First-principles data

Calculations on Ac3AlO6 [Cmc21] with HSE06 yield a calculated band gap of 5.18 eV.
Calculations on PtSi2 [Cmce] with r²SCAN yield a calculated density of 8.99 g/cc, a decomposition energy ΔEd (compound minus competing phases) of 130 meV per atom, a cohesive energy of 5.33 eV per atom and a DOS at the Fermi level of 0.23 per eV per atom.